Calculated properties

1. clean silicon (001) surface with a 2×1 reconstruction, reaction PH3(g) → PH2* + H* (dissociative adsorption; PH2 goes to the Si atom and H to the Sb atom) at the two atoms of one dimer (bare Si and bare Sb), 2.36 nm² cell: r2SCAN+rVV10 (remark: the adsorbed state is at another site) zero-point correction to the activation barrier (from the adsorbed state) -0.13 eV, zero-point correction to the adsorption energy before reaction 0.09 eV
2. the gas-phase dissociative ionization e⁻ + Ag(PF3) → Ag + PF3⁺ + 2 e⁻: r2SCAN-D4//ωB97X-D3(BJ) (remark: not checked against measurements) thermochemical threshold energy at 0 K 11.27 eV
3. 4H-SiC (space group P63mc), Ag migration by the interstitial mechanism, path: the lowest for long-range travel within one plane, charge +1: r²SCAN (remark: a rival form or path lies close; not checked against measurements) lowest principal value of the saddle's elastic dipole less the ground state's orientation average (positive if it expands the crystal) -4.2 eV, middle principal value of the saddle's elastic dipole less the ground state's orientation average (positive if it expands the crystal) -0.4 eV, highest principal value of the saddle's elastic dipole less the ground state's orientation average (positive if it expands the crystal) 11.2 eV
4. fluorinated (111)-oriented slab of bixbyite Y$_{2}$O$_{3}$ with 3.1 × 10¹⁴ fluorine atoms per cm², ligand transfer F* + SiCl2(CH3)2 → Cl* + SiFCl(CH3)2, which hands Cl to a top Y atom (originally bonded to 3 O and 3 F), 1.94 nm² cell: r2SCAN+rVV10 zero-point correction to the activation barrier (from the adsorbed state) -0.01 eV, zero-point correction to the transition-state energy (relative to the separated reactants) -0.01 eV, zero-point correction to the adsorption energy before reaction 0 eV, zero-point correction to the reaction energy (from the separated reactants to the separated products) 0.02 eV
5. the product complex of the gas-phase silylation Pt(CH3)3Cp + SiH4 → Pt(SiH3)(CH3)3 + CpH, singlet: ωB97X-D3(BJ) entropy at 298 K and 1 bar relative to the separated reactants -167.2 J/(mol K), C-Si distance (additional bond between the two reactants) 2.25 Å, C-Si Mayer bond order (additional bond between the two reactants) 0.53, total Hirshfeld charge on the first reactant's atoms 0.01 e
6. zinc blende gallium monoarsenide, complex of a missing gallium atom and boron incorporated on the gallium sublattice (VGa–BGa), charge -3, atom: As with 1 B at 2.13 Å and 2 Ga at 2.45 to 2.46 Å, 2.1 Å from the defect: PBEsol ΔSCF on r2SCAN geometries (remark: such values missed their lab check; one k-point can split like atoms by about 0.3 eV) core-level As 3d binding-energy shift (relative to the perfect crystal) -1.11 eV
7. ZrO$_{2}$:Ti (3.12 cat%) in the monoclinic P21/c phase, stress-free, one quasi-random Zr31TiO64 cell: r²SCAN (remark: not checked against measurements) mean optical permittivity 4.91
8. Ni (space group Fm-3m), in tension along [110], other stresses relaxed: GGA-PBEsol magnetic moment (per 1-atom cell, at 8.5% tensile strain) 0.62 μB, magnetic moment (per 1-atom cell, at 10% tensile strain) 0.61 μB, magnetic moment (per 1-atom cell, at 12.5% tensile strain) 0.60 μB
9. amorphous oxide of In and Zn in the atomic ratio 5:1, O atom (bonded to 2 In and 2 Zn; 3.38 Å from the defect) at interstitial H (charge -1; as a hydroxyl; nearest metals Zn at 2.1 Å, In at 2.5 Å, In at 2.5 Å, In at 2.6 Å and In at 3.2 Å): r²SCAN (remark: not checked against measurements; a learned potential made the glass; it may ionize in a larger cell; metals trap two of the electrons, and in HSE06 such forms are almost never as stable as charge +1; without the cell's charged background, about 0.2 eV higher per unit of positive charge; with the core hole its sign may differ) initial-state O 1s binding-energy shift (relative to its element's mean in the defect-free film) 0.36 eV, initial-state O 1s binding-energy shift (relative to the same atom without the defect) -0.15 eV
10. amorphous SiO$_{2}$ surface with an OH density of 4.1 nm⁻², etch step (*O)3Si(OH) + HF(g) → (*O)3SiF + H2O(g) (HF replacing OH, with a neighbouring group of the surface as the proton's relay), at a site where one Si atom starts bonded to O at 1.59, O at 1.61, O at 1.64, O at 1.65 Å, 1.45 nm² cell: RPBE//r2SCAN+rVV10 (remark: not checked against measurements; one patch of a glass that a learned potential made; one site of one small amorphous model; the surface is metastable, as it has a lower form) adsorption energy before reaction (negative if bound) -0.46 eV, reaction energy (from the separated reactants to the separated products) -0.38 eV, reaction energy (from the separated reactants to the adsorbed products, before desorption) -0.24 eV, desorption energy of the gaseous product -0.14 eV
11. elemental silicon-I, complex of substitutional zinc and substitutional carbon (ZnSi–CSi), charge -1, spin 1/2, about Cs symmetry, nucleus: Si with 4 Si at 2.36 to 2.38 Å, 2.37 Å from the atom with the most spin, mean of 2 alike: PBEsol on HSE06 geometries net spin on the atom (in its Voronoi cell) 0.043 electrons
12. the gas-phase ligand exchange SiHCl3 + Zn(C2H5)2 → SiHCl2CH2CH3 + Zn(C2H5)Cl: ωB97M-V//ωB97X-D3(BJ) (remark: not checked against measurements) reaction enthalpy at 298 K -91.7 kJ/mol, Gibbs energy of reaction at 100 °C and 1 bar -91.1 kJ/mol, Gibbs energy of reaction at 200 °C and 1 bar -91.0 kJ/mol, Gibbs energy of reaction at 300 °C and 1 bar -90.8 kJ/mol, Gibbs energy of reaction at 400 °C and 1 bar -90.7 kJ/mol